amorphous In-Zn-O with In:Zn = 1:3, Zn atom (bonded to 4 O; 2.64 Å from the defect) at interstitial H (charge +1; as a hydroxyl; nearest metals Zn at 2.5 Å, In at 2.6 Å, Zn at 2.6 Å, Zn at 2.6 Å and Zn at 2.6 Å) by r2SCAN (remark: not checked against measurements; a learned potential made the glass; without the cell's charged background, about 0.2 eV higher per unit of positive charge; with the core hole its sign may differ) => initial-state Zn 1s core-level shift (CLS) from the mean Zn binding energy in the defect-free film -0.05 eV, defect-induced initial-state shift in the Zn 1s binding energy of the same atom 0.07 eV